Formula	Case	Method	d<sub>min</sub>(Sn–S), q = +2 [Å]	Sn displacement from the ideal lattice site, charge state +2 [Å]	d<sub>min</sub>(Sn–S), q = +1 [Å]	Sn displacement from the ideal lattice site, charge state +1 [Å]
wurtzite cadmium monosulfide	Sn on the Cd site (Sn<sub>Cd</sub>)	HSE06	2.42	0.02	2.56	0.01